DFT results

| Compound | System | Method | Remark | Isotropic ¹⁷O hyperfine coupling [MHz] | Principal ¹⁷O hyperfine value (smallest in size) [MHz] | Principal ¹⁷O hyperfine value (middle in size) [MHz] | Principal ¹⁷O hyperfine value (largest in size) [MHz] |
|---|---|---|---|---|---|---|---|
| a-InGaZnO₄ (low density, 5.24 g/cc) | O atom (neighbours Ga at 1.89 Å (which has 4 O), In at 2.07 Å (5 O), In at 2.26 Å (4 O); 3.91 Å from the defect) at an O vacancy holding one H (charge 0; as H on metal; the missing O was bonded to 2 In and 2 Zn; nearest metals In at 2.1 Å, Zn at 2.4 Å, In at 2.4 Å, Zn at 2.6 Å and Ga at 4.1 Å) | HSE06 on r²SCAN geometries | not checked against measurements; a learned potential made the glass; this form is never the stable one in HSE06 | -66.1 | -54.3 | -54.5 | -89.5 |